AlGa3Se4Te2 (Cm)
functional: r2SCAN
calculated Eg: 1.21 eV